Computed values

formula	system	functional	remark	Xe 3d5/2 binding energy (referenced to the Fermi level, calibrated to one measured line) [eV]
uncovered (100) face of copper	Xe atom (bonded to Cu of the surface) of reacted XeF2 (split into Xe (on Cu) and 2 × F (on Cu)), coverage 0.99 per nm²	RPBE ΔSCF on r2SCAN+rVV10 geometries	its lab check passed, but had no case like this; other products may be lower	670.22